Compound	Case	Theory	Remark	Result
amorphous In-Ga oxide (In:Ga = 1:5)	O atom (bonded to 2 In and 2 Ga; 3.32 Å from the defect) at an O vacancy (charge +2; the missing O was bonded to 1 In and 2 Ga; nearest metals Ga at 2.5 Å, In at 2.7 Å, In at 3.4 Å, Ga at 3.6 Å and Ga at 3.7 Å)	r²SCAN	such values missed their lab check; a learned potential made the glass; includes a lasting rearrangement of the glass	quadrupole coupling C_Q of ¹⁷O 2.82 MHz; field-gradient asymmetry η 0.27
amorphous Ga-Zn oxide (Ga:Zn = 2:1)	O atom (bonded to 3 Ga at 1.89 to 1.92 Å), defect-free, quenched sample 3	HSE06 on r2SCAN geometries	such values missed their lab check; a learned potential made the glass	quadrupole coupling C_Q of ¹⁷O 6.09 MHz
amorphous phase of In-Ga-Zn-O with 3:2:1 cation stoichiometry	O atom (bonded to 2 In and 2 Zn; 3.80 Å from the defect) at an O vacancy (charge 0; the missing O was bonded to 1 In, 1 Ga and 1 Zn; nearest metals In at 1.8 Å, Ga at 2.5 Å, Zn at 2.6 Å, Zn at 2.7 Å and In at 3.3 Å)	HSE06 on r2SCAN geometries	such values missed their lab check; a learned potential made the glass; it may ionize in a larger cell	quadrupole coupling C_Q of ¹⁷O -3.25 MHz
Ga-Zn-O in the amorphous phase (Ga:Zn at. ratio 1:2)	O atom (bonded to 1 Ga and 3 Zn; 2.65 Å from the defect) at an O vacancy holding one H (charge +1; as H on metal; the missing O was bonded to 1 Ga and 3 Zn; nearest metals Ga at 1.9 Å, Zn at 2.0 Å, Zn at 2.5 Å, Zn at 2.6 Å and Zn at 3.5 Å)	LAK on r2SCAN geometries	such values missed their lab check; a learned potential made the glass	quadrupole coupling C_Q of ¹⁷O 1.69 MHz
In-Zn-O in the amorphous phase (In:Zn at. ratio 5:1)	O atom (bonded to 3 In; 2.86 Å from the defect) at interstitial H (charge -1; as H on metal; nearest metals In at 1.9 Å, In at 2.0 Å, In at 2.9 Å, In at 3.1 Å and In at 3.3 Å)	LAK on r2SCAN geometries	such values missed their lab check; a learned potential made the glass; usually not the lowest form at this charge; includes a lasting rearrangement of the glass	quadrupole coupling C_Q of ¹⁷O 4.13 MHz
In-Zn-O in the amorphous phase (In:Zn at. ratio 1:5)	O atom (bonded to 4 Zn; 3.28 Å from the defect) at an O vacancy holding one H (charge +1; as H on metal; the missing O was bonded to 1 In and 3 Zn; nearest metals In at 2.0 Å, Zn at 2.1 Å, Zn at 2.3 Å, Zn at 3.1 Å and Zn at 3.2 Å)	HSE06 on r2SCAN geometries	such values missed their lab check; a learned potential made the glass	quadrupole coupling C_Q of ¹⁷O 4.49 MHz
amorphous phase of In-Ga-Zn-O with 1:3:6 cation stoichiometry	O atom (bonded to 1 Ga and 2 Zn; 3.31 Å from the defect) at an O vacancy (charge +2; the missing O was bonded to 1 Ga and 3 Zn; nearest metals Zn at 2.0 Å, Zn at 2.0 Å, Ga at 2.2 Å, Zn at 2.8 Å and Ga at 3.0 Å)	r²SCAN	such values missed their lab check; a learned potential made the glass; includes a lasting rearrangement of the glass; the sign means little, as η is near 1	quadrupole coupling C_Q of ¹⁷O -4.55 MHz; field-gradient asymmetry η 1
amorphous phase of In-Ga-Zn-O with 2:1:3 cation stoichiometry	O atom (bonded to 1 In, 1 Ga and 2 Zn; 3.38 Å from the defect) at interstitial H (charge -1; as a hydroxyl; nearest metals Zn at 2.3 Å, In at 2.5 Å, Zn at 2.6 Å, In at 2.8 Å and In at 2.8 Å)	r²SCAN	such values missed their lab check; a learned potential made the glass; it may ionize in a larger cell; metals trap two of the electrons, and in HSE06 such forms are almost never as stable as charge +1	quadrupole coupling C_Q of ¹⁷O 1.29 MHz; field-gradient asymmetry η 0.77
amorphous phase of In-Ga-Zn-O with 1:3:2 cation stoichiometry	O atom (bonded to 1 In, 2 Ga and 1 Zn; to 2 Ga and 1 Zn without the defect; 3.28 Å from the defect) at an O vacancy holding one H (charge -1; as H on metal; the missing O was bonded to 2 Ga and 1 Zn; nearest metals Ga at 1.5 Å, Ga at 1.7 Å, Zn at 2.3 Å, Ga at 3.2 Å and Ga at 3.3 Å)	r²SCAN	such values missed their lab check; a learned potential made the glass; metals trap two of the electrons, and in HSE06 such forms are almost never as stable as charge +1	quadrupole coupling C_Q of ¹⁷O -3.26 MHz; field-gradient asymmetry η 0.53
amorphous Ga-Zn oxide (Ga:Zn = 1:5)	O atom (bonded to 1 Ga and 2 Zn; 3.40 Å from the defect) at interstitial H (charge -1; as a hydroxyl; nearest metals Zn at 2.2 Å, Zn at 2.3 Å, Zn at 2.3 Å, Zn at 2.4 Å and Zn at 2.5 Å)	r²SCAN	such values missed their lab check; a learned potential made the glass; it may ionize in a larger cell; metals trap two of the electrons, and in HSE06 such forms are almost never as stable as charge +1	quadrupole coupling C_Q of ¹⁷O 4.25 MHz; field-gradient asymmetry η 0.49
In-Zn-O in the amorphous phase (In:Zn at. ratio 1:1)	O atom (bonded to 4 In; 3.30 Å from the defect) at an O vacancy (charge 0; the missing O was bonded to 3 In and 1 Zn; nearest metals Zn at 1.6 Å, In at 2.0 Å, In at 2.0 Å, In at 2.9 Å and In at 3.1 Å)	r²SCAN	such values missed their lab check; a learned potential made the glass	quadrupole coupling C_Q of ¹⁷O -3.25 MHz; field-gradient asymmetry η 0.88
amorphous phase of In-Ga-Zn-O with 3:1:1 cation stoichiometry	O atom (bonded to 1 In and 2 Ga; 3.64 Å from the defect) at interstitial H (charge -1; as a hydroxyl; nearest metals Ga at 2.4 Å, Ga at 2.4 Å, In at 3.0 Å, In at 3.0 Å and Zn at 3.3 Å)	r²SCAN	such values missed their lab check; a learned potential made the glass; metals trap two of the electrons, and in HSE06 such forms are almost never as stable as charge +1; includes a lasting rearrangement of the glass	quadrupole coupling C_Q of ¹⁷O 5.74 MHz; field-gradient asymmetry η 0.60
In-Zn-O in the amorphous phase (In:Zn at. ratio 1:3)	O atom (bonded to 4 Zn at 1.91 to 2.02 Å), quenched sample no. 5, free of defects	r²SCAN	such values missed their lab check; a learned potential made the glass	quadrupole coupling C_Q of ¹⁷O -1.77 MHz; field-gradient asymmetry η 0.84
amorphous In-Zn oxide (In:Zn = 2:1)	O atom (bonded to 2 In and 2 Zn; 3.14 Å from the defect) at an O vacancy with one H 3.3 Å away (charge -1; as H on metal; the missing O was bonded to 3 In and 1 Zn; the metals nearest to the vacant site are In at 1.8 Å, In at 1.9 Å, In at 2.0 Å, In at 3.4 Å and In at 3.5 Å)	LAK on r2SCAN geometries	such values missed their lab check; a learned potential made the glass; metals trap two of the electrons, and in HSE06 such forms are almost never as stable as charge +1; the sign means little, as η is near 1	quadrupole coupling C_Q of ¹⁷O 2.11 MHz
amorphous phase of In-Ga-Zn-O with 2:3:1 cation stoichiometry	O atom (bonded to 2 Ga and 1 Zn at 1.84 to 2.07 Å), quenched sample no. 7, free of defects	HSE06 on r2SCAN geometries	such values missed their lab check; a learned potential made the glass	quadrupole coupling C_Q of ¹⁷O 6.03 MHz
amorphous phase of In-Ga-Zn-O with 5:1:3 cation stoichiometry	O atom (bonded to 3 In and 1 Zn; 3.92 Å from the defect) at interstitial H (charge -1; as H on metal; nearest metals Zn at 1.7 Å, In at 1.9 Å, Zn at 2.5 Å, Ga at 2.9 Å and In at 3.2 Å)	HSE06 on r2SCAN geometries	such values missed their lab check; a learned potential made the glass; usually not the lowest form at this charge	quadrupole coupling C_Q of ¹⁷O 2.15 MHz